| Formula | Symmetry | System | Theory | Remark | Nearest-neighbour distance dNN of Be (neighbour: S), charge 0 [angstrom] | off-centre displacement of the Be atom at charge 0 [angstrom] | Nearest-neighbour distance dNN of Be (neighbour: S), charge -2 [angstrom] | off-centre displacement of the Be atom at charge -2 [angstrom] |
|---|---|---|---|---|---|---|---|---|
| ordered GeSe0.25S0.75 | P-1 | beryllium substitutional on germanium, ordered alloy, Wyckoff position 2i, coordinated by 3 S at an average distance of 2.44 Å | DD-RSH-CAM | this charge state isn't settled | 2.01 | 0.96 | 2.11 | 0.45 |